* SmYNCl3 (#12): r2SCAN shifted to the HSE06 gap refractive index at 589 nm in a direction 22° from the a axis 1.97, nb(589 nm) 2.04, refractive index at 589 nm at 51° to the c axis 2.04
* Ca2LaSnN (#123): HSE06 hybrid DFT calculated energy gap 0.00 eV
* Sr2MgUS5 (#36): r2SCAN meta-GGA Nv at room temperature 6.2e+19 cm⁻³, energy separation to the next valence band of the same spin 0.00 eV, energy offset to the valence-band maximum of the other spin channel 1.54 eV
* Pt3AgB (#44): r2SCAN meta-GGA Vzz at the Ag nucleus 5.01 ×10²¹ V/m², EFG asymmetry (Ag) 0.84, Vzz at the B nucleus -0.30 ×10²¹ V/m², EFG asymmetry (B) 0.34, absolute value of the nuclear quadrupole coupling constant of boron 0.295 MHz, highest nuclear quadrupole resonance frequency of boron 0.150 MHz
* Hf6C3ON2 (#12): r2SCAN meta-GGA Vzz at the O nucleus -0.69 ×10²¹ V/m², EFG asymmetry (O) 0.30, absolute value of the nuclear quadrupole coupling constant of oxygen 0.429 MHz, highest nuclear quadrupole resonance frequency of oxygen 0.127 MHz, Vzz at the N nucleus -0.61 ×10²¹ V/m², EFG asymmetry (N) 0.44
* Sr2LaAg6 (P6/mmm): r2SCAN meta-GGA 4d-projected local density of states at the Fermi level per eV per strontium atom 0.51, 5d-projected local density of states at the Fermi level per eV per lanthanum atom 1.23, 4f-projected local density of states at the Fermi level per eV per lanthanum atom 0.14, 4d-projected local density of states at the Fermi level per eV per silver atom 0.028
* C8N4S3 (#14): r2SCAN+rVV10 average Bader volume per C atom 9.3 Å^3, average Bader volume per N atom 20.3 Å^3, average Bader volume per S atom 24.8 Å^3
* Y4Cu2AuZn (#166): r2SCAN meta-GGA Drude plasma frequency 4.22 eV, root-mean-square Fermi velocity 5.16 ×10⁵ m/s, ρ·λ 14.7 ×10⁻¹⁶ Ω m², ħω_p,min 4.05 eV, max. plasma freq. 4.31 eV, best-axis ρλ 14.4 ×10⁻¹⁶ Ω m²
* Li2CoF4 (#12): r2SCAN+U mh* along b 4.4 m0
* TlHgInCl2 (P21/m): r2SCAN+rVV10 shifted to the HSE06 gap long-wavelength refractive index 2.64, electronic part of the relative permittivity (εel) 6.95, real refractive index (589 nm) 3.09, static electronic birefringence 0.227, Δn at 589 nm 0.425, energy at which direct absorption first reaches 1 per micrometre 2.07 eV
* struvite-type RbMgAsO4·6H2O: r2SCAN+rVV10 ρ_calc 2.46 g/cm3
* Hf2ZrIr2In3 (#38): r2SCAN meta-GGA 5d-projected local density of states at the Fermi level per eV per hafnium atom 0.31, 4d-projected local density of states at the Fermi level per eV per zirconium atom 0.38, 5d-projected local density of states at the Fermi level per eV per iridium atom 0.39, 5s-projected local density of states at the Fermi level per eV per indium atom 0.021, 5p-projected local density of states at the Fermi level per eV per indium atom 0.15
* La2YbPdPt2Sn3 (#38): r2SCAN meta-GGA Pd–Sn nearest-neighbor distance 2.80 Å, Pt–Sn nearest-neighbor distance 2.86 Å, Yb–Pt nearest-neighbor distance 3.08 Å, La–Pt nearest-neighbor distance 3.09 Å
* La2NiIn8 (#123): r2SCAN meta-GGA 5d-projected local density of states at the Fermi level per eV per lanthanum atom 0.54, 4f-projected local density of states at the Fermi level per eV per lanthanum atom 0.13, 3d-projected local density of states at the Fermi level per eV per nickel atom 0.50, 5s-projected local density of states at the Fermi level per eV per indium atom 0.070, 5p-projected local density of states at the Fermi level per eV per indium atom 0.27
* Ni9AlGe2 (P4/mmm): r2SCAN meta-GGA absolute value of the nuclear quadrupole coupling constant of germanium 1.73 MHz, highest nuclear quadrupole resonance frequency of germanium 0.288 MHz
* Ba2InHfO6 (#225): r2SCAN meta-GGA lightness in the CIE L*a*b* color space 25, CIELAB red-green coordinate a* 3, b* -12, CIELAB chroma 12
* YRhBN (#129): r2SCAN meta-GGA DOS at the Fermi level 0.27 per eV per atom
* C16H14N2O4Pb (#15): r2SCAN+rVV10 shifted to the HSE06 gap energy at which direct absorption first reaches 1 per micrometre 3.95 eV, calculated absorption onset relative to the band gap 0.71 eV, energy at which direct absorption first reaches 10 per micrometre 4.01 eV, direct contribution to the absorption coefficient at 589 nm 0.00 per μm, theoretical maximum power conversion efficiency of a 0.5 μm thick solar cell from direct absorption 0.8 %
* La2NSe (#160): r2SCAN meta-GGA lightness in the CIE L*a*b* color space 53, CIELAB red-green coordinate a* 2, b* -5, CIELAB chroma 6
* Ba3Fe2InO9 (#164): r2SCAN+U Drude plasma frequency 1.60 eV, root-mean-square Fermi velocity 2.85 ×10⁵ m/s, ρ·λ 62.8 ×10⁻¹⁶ Ω m², ħω_p,min 1.43 eV, max. plasma freq. 1.69 eV, best-axis ρλ 56.2 ×10⁻¹⁶ Ω m²
* C8H12B2N4O5 (#18): r2SCAN+rVV10 me* 4.00 m0
* YbPtIn (#189): r2SCAN meta-GGA n(Yb 5d) per atom summed over filled states 1.8, centre of gravity of the occupied Yb 5d states with respect to the Fermi energy -3.39 eV, n(Yb 4f) per atom summed over filled states 13.7, centre of gravity of the occupied Yb 4f states with respect to the Fermi energy -0.35 eV, n(Pt 5d) per atom summed over filled states 9.0, centre of gravity of the occupied Pt 5d states with respect to the Fermi energy -3.36 eV
* Hg3CdH4 (Immm): r2SCAN+rVV10 absorption cross section per particle volume (C_abs/V) for a small sphere immersed in water, 400 to 700 nm 22 μm²/μm³, absorption cross section per particle volume (C_abs/V) for a small sphere immersed in water, 700 to 1350 nm 9.7 μm²/μm³
* Pd3Au4Zn4 (#71): r2SCAN meta-GGA DOS at the Fermi level (SOC included) 0.27 per eV per atom
* Sc2Mg3Pd4 (#164): r2SCAN meta-GGA mean atoms-in-molecules (AIM) charge on Sc 1.58 e, mean atoms-in-molecules (AIM) charge on Mg 1.50 e, mean atoms-in-molecules (AIM) charge on Pd -1.91 e
* MnZn5 (#38): r2SCAN meta-GGA formation energy from the elements -0.03 eV per atom
* Ba2YAlS5 (#36): r2SCAN+rVV10 energy above the convex hull 24 meV/atom, cohesive energy (E_coh) 5.29 eV per atom, ρ_calc 3.91 g/cm3
* Zn3(PO4)2 (#2): r2SCAN meta-GGA n(Zn 3d) per atom summed over filled states 9.9, occupied Zn 3d band centre relative to the VBM -4.33 eV, n(P 3p) per atom summed over filled states 1.0, occupied P 3p band centre relative to the VBM -5.45 eV, n(O 2p) per atom summed over filled states 5.2, occupied O 2p band centre relative to the VBM -3.26 eV
* CuInGa4Se8 (#111): r2SCAN+rVV10 formation energy from the elements -0.65 eV per atom
* SrCa5Mg4 (#123): r2SCAN meta-GGA average Bader volume per Sr atom 34.7 Å^3, average Bader volume per Ca atom 24.4 Å^3, average Bader volume per Mg atom 48.2 Å^3
* Tl3POS3 (P63): r2SCAN with spin–orbit coupling spin-splitting energy ΔE (VB) 4 meV, conduction-band spin splitting 20 meV, linear spin-splitting coefficient of the conduction band 0.24 eV Å
* Ca2NiIr3Ga4 (#115): r2SCAN meta-GGA average Bader volume per Ca atom 13.2 Å^3, average Bader volume per Ni atom 15.4 Å^3, average Bader volume per Ir atom 25.9 Å^3, average Bader volume per Ga atom 14.4 Å^3